rev-vdW-DF2 on r2SCAN+rVV10 geometries gives the reaction Al-O + CH3OH → Al-OCH3 + H-O of one molecule with one Al-O bond in amorphous Al₂O₃ network (attack at the Al of one AlO5 unit, 1.77 Å bond taken as typical, leaving O shared by 3 Al at 127° and 130° to this bond) (remark: the same calculation in r2SCAN+rVV10 missed its lab check on reaction energies; a learned potential made the glass; other bonds change too; the search is unsure in glasses with a metal; the molecule splits at another bond first) an E(product) − E(empty glass) − E(free molecule) of 2.33 eV.

r2SCAN + Boltzmann transport with a constant mean free path gives CaSb₂ (calcium diantimonide) (P2₁/m, #11) (r2SCAN cell and atomic positions, with c > a > b) (remark: this method missed its lab check; without dispersion, so weakly bound layers or chains may lie too far apart; the bands' parts of the mean Hall coefficient nearly cancel, so unequal scattering could change even its sign; so anisotropic that a polycrystal's value can lie far from the mean) a 295 K Hall concentration (unsigned, from the mean Hall coefficient) of 0.750 ×10²² cm⁻³ and a 295 K Hall mobility per nm of MFP of 1.20 cm²/(V s).

r2SCAN-D4//ωB97X-D3(BJ) gives the electron-induced heterolytic cleavage FeF₂(CO)₄ → FeF(CO)₄⁺ + F⁻ in the gas phase (remark: not checked against measurements; a ground state's spin is unsure) a thermodynamic threshold energy at 0 K of 9.02 eV.

HSE06 on r2SCAN geometries gives an O atom (bonded to 1 In and 3 Zn; 3.81 Å from the defect) at interstitial H (charge +1; as a hydroxyl; nearest metals Zn at 2.5 Å, Zn at 2.6 Å, In at 2.6 Å, In at 2.6 Å and Zn at 2.8 Å) in amorphous indium-zinc oxide (1:2 In:Zn) (remark: such values missed their lab check; a learned potential made the glass) an electric quadrupole coupling constant C_Q of the O-17 nucleus of -1.92 MHz.

HSE06 predicts that a vanadium dopant on a silicon site in ordered Ge₀.₂₅Si₀.₇₅ (P4̄m2, #115) (chemically ordered alloy, 2g lattice site, coordination shell of 2 Si and 2 Ge with mean radius 2.38 Å) has a dNN(V–Si) at q = 0 of 2.45 Å, an off-centre displacement of the V atom at charge 0 of 0.01 Å, a dNN(V–Si) at q = -1 of 2.46 Å and an off-centre displacement of the V atom at charge -1 of 0.02 Å.

transition-state theory on RPBE//r2SCAN+rVV10 gives the reaction GeH4(g) → GeH3* + H* (dissociative adsorption; GeH3 goes to the Ge atom and H to the Si atom) at the two atoms of one dimer (bare Ge and bare Si) on clean Ge(001)-(2×1) (lateral cell area of 2.56 nm²) (remark: r2SCAN+rVV10 missed its lab check on barriers) a log10 r (r in s⁻¹ per free site), from the gas phase at 1 Torr and 300 °C of -2.0, a log10 r (r in s⁻¹ per free site), from the gas phase at 1 Torr and 400 °C of -1.2 and a log10 r (r in s⁻¹ per free site), from the gas phase at 1 Torr and 500 °C of -0.7.

r2SCAN+rVV10 on r2SCAN geometries predicts that cleavage through a sheet of Si on Pt sites in the (111) plane of Pt (Fm-3m) (3.72 Si per nm² or 1 per 4 primitive cells of the plane, neutral cell, cut between atomic planes 2.27 Å apart) (remark: the same calculation in r2SCAN missed its lab check) has a change in relaxed work of separation per Si atom (bulk-to-surface segregation energy, negative if embrittling) of -0.77 eV and a relaxed (W_sep − W_sep,pure)/W_sep,pure of -10.9 %.

r2SCAN+rVV10 predicts that lone Au adatom on a suspended h-BN sheet, one layer thick, with a tetravacancy of one N and its three neighbours, its 6 edge atoms each saturated with one H (remark: this method missed its lab check) has an E_ads at the most favorable site, referenced to the isolated atom, positive for binding of 0.68 eV, an energy at the penetration transition state, referenced to the free atom of 0.49 eV, a lowest-energy-site energy with respect to bulk gold of 3.14 eV, an ETS for penetration vs. bulk Au of 4.30 eV, a lowest-energy-site energy with respect to an adatom on the pristine monolayer of -0.13 eV and a transition-state energy for passing through the sheet, relative to an adatom on the pristine sheet of 1.03 eV.